First-principles data

ZrMnRh2 (space group Fm-3m), (110) face, d_slab = 8.9 Å; DFT-HSE06; net magnetic moment 1.11 μB/atom
Ca2AgIn (space group Pmma), (100) face, d_slab = 10.5 Å; WC; calculated band gap 0.00 eV
CrGeO4 (space group I41md), (110) face, d_slab = 6.6 Å; DFT-r2SCAN; mean distance to the nearest neighbour 1.820 Å; distance between the film's outermost nuclei 6.280 Å; shortest distance between two atoms 1.770 Å
SnI2O6F2 (space group P21), freestanding sheet, 1 monolayer; HSE06+D3; ionization energy 8.26 eV